DFT results

compound	symmetry	functional	result
K2NiO2	I4/mmm	r2SCAN+U	distance to the next valence band of its spin 0.03 eV
Na3CeI6	C2, No. 5	r2SCAN+U	distance to the next valence band of its spin 0.58 eV; distance to the valence top of the other spin 0.59 eV
orthorhombic zinc manganite	Fddd	r2SCAN+U	distance to the next valence band of its spin 0.12 eV
orthorhombic Fe<sub>2</sub>Mo<sub>3</sub>O<sub>8</sub>	Cmc2<sub>1</sub>	r2SCAN+U	distance to the next valence band of its spin 0.00 eV
Sr2InZrS5	Cmc21	r2SCAN	distance to the next valence band of its spin 0.00 eV
orthorhombic Rb<sub>2</sub>CrCl<sub>5</sub>·H<sub>2</sub>O	Pnma	r2SCAN+U	distance to the next valence band of its spin 0.00 eV
tetragonal MnHfTaO<sub>6</sub>	P4<sub>2</sub>nm	r2SCAN+U	distance to the next valence band of its spin 0.00 eV
BaMo(PO4)2	C2/m	r2SCAN+U	distance to the next valence band of its spin 0.37 eV
monoclinic Cm<sub>3</sub>Re<sub>2</sub>O<sub>10</sub>	C2/m	r2SCAN	distance to the next valence band of its spin 0.77 eV
rhombohedral MnPt<sub>3</sub>Se<sub>8</sub>	R-3m	r2SCAN+rVV10	distance to the next valence band of its spin 0.18 eV
monoclinic Tl<sub>3</sub>Y<sub>2</sub>NpS<sub>6</sub>	C2/m	r2SCAN+rVV10	distance to the next valence band of its spin 0.00 eV
monoclinic HfTiI<sub>6</sub>	C2/m	r2SCAN+U+rVV10	distance to the next valence band of its spin 0.07 eV
orthorhombic CsPdAlF<sub>6</sub>	Pnma	r2SCAN	distance to the next valence band of its spin 0.00 eV
monoclinic LiBi<sub>2</sub>RuO<sub>6</sub>	P2<sub>1</sub>/c	r2SCAN	distance to the next valence band of its spin 0.15 eV
tetragonal CsTl<sub>2</sub>MnBr<sub>5</sub>	I4/mcm	r2SCAN+U+rVV10	distance to the next valence band of its spin 0.00 eV
monoclinic Ba<sub>2</sub>Ni(PO<sub>4</sub>)<sub>2</sub>	P2<sub>1</sub>/c	r2SCAN+U	distance to the next valence band of its spin 0.00 eV